Calculated properties

Q: What does DFT (r2SCAN) give for yttrium at the Σ5 (310)[001] symmetric tilt grain boundary in fcc copper (preferred segregation site, areal solute density 1/0.81 nm⁻²)?
A: The shortest Y-Cu distance from the solute is 2.77 Å, the Bader charge of the Y solute is 1.69 e and the Voronoi volume of the Y solute is 16.0 Å³.